Simulation summary

- MnSn2F6 [C2/c], 119Sn Mössbauer spectrum: r2SCAN+rVV10 Sn IS vs. CaSnO3 or SnO2 3.89 mm/s, quadrupole splitting (QS) at the Sn site 1.36 mm/s, V_zz(Sn) -15.6 ×10²¹ V/m², EFG asymmetry parameter η at the Sn site 0.57